First-principles data

[LAK with a full core hole on r²SCAN geometries] amorphous InGaZnO4, O atom (of a hydroxyl; neighbours Zn at 1.99 Å (which has 4 O), In at 2.18 Å (6 O), Zn at 2.31 Å (5 O); H at 0.978 Å; 0.98 Å from the defect) at interstitial H (charge +1; as a hydroxyl; nearest metals Zn at 2.3 Å, In at 2.5 Å, Zn at 2.6 Å, Ga at 2.6 Å and Zn at 2.8 Å) (remark: such values missed their lab check; a learned potential made the glass): shift in the O K-edge absorption threshold with respect to the same atom without the defect = 1.75 eV, O K-edge XAS centroid shift vs. the same atom in the defect-free structure = 0.74 eV